Task: estimate the DFT-r2SCAN result for Sr2ZnIrO6 [I4/m].
Answer: ΔE_f -2.01 eV per atom

Task: estimate the PBE0 result for BaPb2F6 [P3, no. 143] (no spin).
Answer: ΔE_f -2.93 eV per atom

Q: What does r²SCAN+rVV10 give for (H3O)AlF4 [P2_1, no. 4]?
A: The ΔE_f is -2.48 eV per atom.

Q: What does DFT-r2SCAN give for ZrNi2Al5 [I4/mmm, no. 139]?
A: The ΔE_f is -0.62 eV per atom.

Task: estimate the DFT-r2SCAN result for InAl3O3N2 [P63mc].
Answer: ΔE_f -2.12 eV per atom

Task: estimate the DFT-r2SCAN result for Ba2InPuO6 [Fm-3m].
Answer: ΔE_f -2.86 eV per atom

Q: What does DFT-r2SCAN give for GeAs2Te4 [R-3m, no. 166]?
A: The ΔE_f is 0.02 eV per atom.

Task: estimate the DFT-r2SCAN result for YSc2Si2 [Pmc2_1, no. 26].
Answer: ΔE_f -0.78 eV per atom